{"compound": "Y2SnN", "space_group": "P63/mmc", "system": "(11-20) surface, film thickness 8.7 Å", "method": "DFT-LDA", "remark": "doubtful: it includes the strain energy of another functional's geometry", "specific surface energy [J m⁻²]": 1.47}
{"compound": "V2Rh3", "space_group": "Immm", "system": "(110) surface, film thickness 4.3 Å", "method": "GGA-PBEsol", "specific surface energy [J m⁻²]": 2.33}
{"compound": "NbRu2Al", "space_group": "Fm-3m", "method": "MN12-SX", "near-Fermi-level density of states (DOS, window half-width ≈ 0.4 eV) [states/eV per atom]": 0.018}
{"compound": "CaCu2O3", "space_group": "Pmmn", "system": "Li substituting for Ca, 1 in 8", "method": "GGA-PBEsol", "near-Fermi-level density of states (DOS, window half-width ≈ 0.4 eV) [states/eV per atom]": 0.262}
{"compound": "SrAg5In", "space_group": "I-4m2", "system": "(100) surface, film thickness 3.6 Å", "method": "GGA-PBEsol", "specific surface energy [J m⁻²]": 0.97}
{"compound": "Sc3Zn2Ga", "space_group": "P-3m1", "method": "PET-MAD-S 1.6 (machine-learned potential)", "lowest zone-center optical phonon frequency (negative if imaginary) [cm⁻¹]": 84.15}
{"compound": "Cu2ICl", "space_group": "P-4m2", "method": "SevenNet-0 (machine-learned potential)", "remark": "doubtful: the cell and its end members may not have kept one structure", "energy of mixing ΔE_mix (reference states: CuI and CuCl, both in space group F-43m) [meV per atom]": 15.57}
{"compound": "Bi4Sb2SeTe8", "space_group": "P3m1", "system": "neutral Bi-site vacancy (site 2 of 4), relative to the pure elements, supercell of 45 atoms", "method": "SevenNet-l3i5+D3(BJ) (machine-learned potential)", "formation energy E_f [eV]": 1.56}